Calculated properties

Th2TeI2 (R-3m, No. 166) / DFT-PBE / formation energy per atom -1.0 eV per atom